DFT results

| Compound | Case | Theory | Remark | Mean change on doping in the bond vectors of cation layer 1 (counted from the surface, mean of both faces) [Å] | Mean change on doping in the bond vectors of cation layer 2 (counted from the surface, mean of both faces) [Å] | Mean change on doping in the bond vectors of cation layer 3 (counted from the surface, mean of both faces) [Å] |
|---|---|---|---|---|---|---|
| substrate-free ZrO2 film with a thickness of 6 cation layers, cut parallel to the (010) plane of the polar Pca21 crystal | polarization along c, 2×1 supercell, unpassivated, 1 Ge on Zr sites per 54 Å², in the central layers | r²SCAN+rVV10 | not checked against measurements | 0.10 | 0.21 | 0.41 |